DFT results

* unimolecular decomposition of ClF3(g) to ClF2(g) and F(g): B2GP-PLYP-D3(BJ)//ωB97X-D3(BJ) (remark: not checked against measurements) bond dissociation energy (BDE) at 0 K 1.86 eV
* monoclinic zirconia, Sc_{Zr}, atoms exchanged with reservoirs of the pure elements: rev-vdW-DF2 with HSE06 band edges (remark: not checked against measurements) formation energy ΔEf with the Fermi level at the center of the bandgap 0.75 eV, stable charge state q at midgap EF -1 e
* Si2N• center near the Si4O5N2/Si(001) interface, 4.6 Å into the amorphous Si4O5N2 from interface 2, total charge 0, reaction: N-H → bare N + H on a nearby anion: HSE06 (remark: one path at one site in one model; not checked against measurements) forward energy barrier 2.73 eV, ETS − EFS 0.54 eV, ΔE = E_final − E_initial 2.19 eV
* zincite (zinc oxide), Ca_{Zn}, with 1 × 10²⁰ cm⁻³ of charge-neutral defects: PBEsol (partly with r2SCAN force constants) + T-matrix and Boltzmann transport (remark: the same calculation in r2SCAN missed its lab check) mean phonon-defect scattering rate τ⁻¹ at a frequency of 1.5 THz 3.6 ns⁻¹, mean phonon-defect scattering rate τ⁻¹ at a frequency of 2 THz 16 ns⁻¹, mean phonon-defect scattering rate τ⁻¹ at a frequency of 3 THz 23 ns⁻¹, mean phonon-defect scattering rate τ⁻¹ at a frequency of 4 THz 13 ns⁻¹
* electron-induced dipolar dissociation of gaseous AsCl2(SH) into AsCl2⁺ and SH⁻: r2SCAN-D4//ωB97X-D3(BJ) (remark: not checked against measurements) thermochemical threshold Eth(0 K) 8.90 eV
* the aqueous cleavage of the Si-O bond of SiF3-OPO(OH)2 (a cluster model of phosphosilicate glass) by HF, 3 further explicit waters, etchant at 1 mol/L, associative path: B3LYP-D4/C-PCM (remark: this method missed its lab check) ΔG(lower → upper point) at T = 25 °C using the barrier-determining pair from ωB97M-V 36.0 kJ mol⁻¹
* an isolated pair of neutral Ne and Ga atoms, lowest electronic state found, head-on collision, by centre-of-mass energy: scalar-relativistic ωB97M-V (remark: not checked against measurements) turning-point distance for a collision energy of 1 eV 1.956 angstrom, turning-point distance for a collision energy of 3 eV 1.644 angstrom, turning-point distance for a collision energy of 10 eV 1.339 angstrom, turning-point distance for a collision energy of 30 eV 1.100 angstrom, turning-point distance for a collision energy of 100 eV 0.859 angstrom, turning-point distance for a collision energy of 300 eV 0.634 angstrom
* gas-phase ion-pair formation e⁻ + AlMeCl → AlMe⁺ + Cl⁻ + e⁻: CCSD(T)//ωB97X-D3(BJ) (remark: not checked against measurements) thermochemical threshold Eth(0 K) 7.88 eV
* amorphous SiO2 with 4.1 OH per nm², reaction O-H* + GaMe3 → O-GaMe2* + CH4 (first ligand exchange), 1.45 nm² cell: HSE06-D3(BJ)//r2SCAN+rVV10 with a CCSD(T) cluster correction (remark: r2SCAN+rVV10 missed its lab check on barriers; one patch of a glass that a learned potential made) Ea (from the adsorbed state) 0.52 eV, ETS relative to the separated reactants -0.27 eV, E(TS) − E(adsorbed products) 1.52 eV, overall barrier Eb (biggest climb from any state to a downstream state, up to and including desorption) 0.52 eV
* non-crystalline Si3N4 with 4.3 surface NH2 and 4.3 surface NH per square nanometer, HfCl4 adsorbed on a full inhibitor layer of acetylacetone (enol) (bound by Hacac + NH2* → C5H7O2* + NH3; 3.4 per nm²), slab cell with a surface area of 1.16 nm²: rev-vdW-DF2//r2SCAN+rVV10 (remark: not checked against measurements; one patch of a glass that a learned potential made; the slab has a lower form) molecular adsorption energy (negative if bound) -1.29 eV
* an antiparallel bilayer of WSe2 in AbA CbC stacking, sites lettered from the bottom, anions in capitals: RPA@PBEsol on r2SCAN+rVV10 geometries (remark: not checked against measurements; sensitive to the layer spacing, which this method didn't relax) energy relative to AbA BaB stacking 23.86 meV per unit cell
* wurtzite aluminum nitride, N_{i}, charge +2, spin 1/2, about C1 symmetry, nucleus: N with 1 N at 1.19 Å and 1 Al at 1.93 Å, part of the defect and with the most spin: PBEsol on HSE06 geometries a_iso(¹⁴N) 12.0 MHz, ¹⁴N dipolar HFCC A_dip (A∥ = A_iso + 2A_dip) 28.3 MHz, e²Qq/h (¹⁴N) 3.98 MHz, N↑ − N↓ in the atom's Voronoi cell 0.520 electrons
* tetragonal (P42/nmc) phase of HfO2 doped with Ba on 3.12% of cation sites, with 1.56% of the O sites vacant for charge compensation, epitaxial constraint: polar phase (111), biaxial strain +2%, orientation of lowest energy for this phase, 1 SQS, Hf31BaO63: r2SCAN+rVV10 (remark: the tetragonal cell is distorted, and is tetragonal only on average) V per cation 33.80 Å^3, σin-plane, mean (+ tensile, − compressive) 5.1 GPa
* Pca2_1 Hf0.5Zr0.5O2(001) ferroelectric capacitor with Si-terminated CoSi2(001) electrodes under short-circuit boundary conditions, 12 cation planes thick, ordered alloy, fluorite-type CoSi2 strained to fit the film, abrupt single-domain model, polarization counted from cubic fluorite, planes counted from the interface that the polarization points away from: r2SCAN+rVV10 (remark: not checked against measurements; the electrode is strained by up to 5.1%) g(EF) for cation layer 7 1.4e-07 per eV per cation, g(EF) for cation layer 8 1.7e-06 per eV per cation, g(EF) for cation layer 9 2.7e-05 per eV per cation, g(EF) for cation layer 10 0.00038 per eV per cation, g(EF) for cation layer 11 0.0048 per eV per cation, g(EF) for cation layer 12 0.14 per eV per cation
* the gas-phase ion-pair formation e⁻ + Co(CO)2(NO)(CNMe) → Co(CO)2(CNMe)⁺ + NO⁻ + e⁻, CNMe: methyl isocyanide: r2SCAN-D4//ωB97X-D3(BJ) (remark: not checked against measurements) thermochemical threshold Eth(0 K) 8.99 eV
* a 4-atom Ti cluster on monolayer MoS2, lowest form found, unreacted with the surface: PBEsol (remark: the same calculation in r2SCAN+rVV10 missed its lab check; rests on an intact structure that is metastable against reacting with the surface) island binding energy per atom with respect to well-separated adatoms (> 0 if bound) 1.36 eV, energy to remove one atom from the cluster as an isolated adatom 0.90 eV, formation energy per metal atom (reference: bulk metal) 1.43 eV, per-atom atomisation energy of the adsorbed cluster into gas-phase atoms, leaving the clean slab 4.40 eV, splitting energy into 2-atom + 2-atom adsorbed clusters 2.56 eV